Calculated properties

| Crystal | Symmetry | Theory | Result |
|---|---|---|---|
| VAuAg2Se4 | P-42m, no. 111 | SevenNet-l3i5 (machine-learned potential) | G_VRH 4.81 GPa; Young's modulus (Voigt–Reuss–Hill average) 13.20 GPa; highest zone-center phonon frequency of the computed cell 309.7 cm⁻¹; Voigt-Reuss-Hill Poisson ratio ν_VRH 0.374; polycrystalline longitudinal sound velocity 2.133 km/s; shear sound speed (polycrystalline) 0.958 km/s |
| Al8LaMg3 | P3m1, no. 156 | PET-OMat-S (machine-learned potential) | G_VRH 22.44 GPa; Young's modulus (Voigt–Reuss–Hill average) 60.35 GPa; elastic stiffness constant C11 89.82 GPa; elastic stiffness constant C12 53.12 GPa; elastic stiffness constant C13 47.99 GPa; elastic stiffness constant C33 105.5 GPa |
| tetragonal silicon disulfide | I-42d, no. 122 | HSE06 | G_VRH 21.15 GPa; Young's modulus (Voigt–Reuss–Hill average) 50.74 GPa; elastic stiffness constant C11 56.61 GPa; elastic stiffness constant C12 -2.85 GPa; elastic stiffness constant C13 26.27 GPa; elastic stiffness constant C33 52.34 GPa |
| Mg3CdTe4 | Pm-3m | PET-OMat-S (machine-learned potential) | G_VRH 28.36 GPa; Young's modulus (Voigt–Reuss–Hill average) 70.18 GPa; highest zone-center phonon frequency of the computed cell 149.0 cm⁻¹; E_mix (ref. CdTe and MgTe, both Fm-3m) 10.58 meV per atom; Voigt-Reuss-Hill Poisson ratio ν_VRH 0.237; polycrystalline longitudinal sound velocity 3.948 km/s |
| Mg3ZnC4N8 | C2 | PET-OMat-S (machine-learned potential) | G_VRH 17.62 GPa; Young's modulus (Voigt–Reuss–Hill average) 48.26 GPa; highest zone-center phonon frequency of the computed cell 2112 cm⁻¹; E_mix (ref. ZnCN2 and MgCN2, both I-42d) 0.760 meV per atom; Voigt-Reuss-Hill Poisson ratio ν_VRH 0.369; polycrystalline longitudinal sound velocity 6.228 km/s |
| InCdZnCuS4 | I-4, no. 82 | PET-OMat-S (machine-learned potential) | G_VRH 25.15 GPa; Young's modulus (Voigt–Reuss–Hill average) 66.57 GPa; highest zone-center phonon frequency of the computed cell 303.4 cm⁻¹; E_mix (ref. CuCd2InS4 and CuZn2InS4, both I-42m) 0.667 meV per atom; Voigt-Reuss-Hill Poisson ratio ν_VRH 0.324; polycrystalline longitudinal sound velocity 4.626 km/s |
| Al2Ta3W3 | Pmm2, no. 25 | PET-OMAD-S (machine-learned potential) | G_VRH 95.91 GPa; Young's modulus (Voigt–Reuss–Hill average) 249.0 GPa; highest zone-center phonon frequency of the computed cell 326.0 cm⁻¹; Voigt-Reuss-Hill Poisson ratio ν_VRH 0.298; polycrystalline longitudinal sound velocity 4.741 km/s; shear sound speed (polycrystalline) 2.542 km/s |
| Pt3Sc2Ca | P4/mmm, no. 123 | PET-MAD-S 1.6 (machine-learned potential) | G_VRH 41.07 GPa; Young's modulus (Voigt–Reuss–Hill average) 107.0 GPa; elastic stiffness constant C11 131.9 GPa; elastic stiffness constant C12 72.06 GPa; elastic stiffness constant C13 62.45 GPa; elastic stiffness constant C33 157.4 GPa |